First-principles data

ordered Cs0.75K0.25HO (P1); r2SCAN; mean distance from Cs to its 9 nearest neighbours 3.049 Å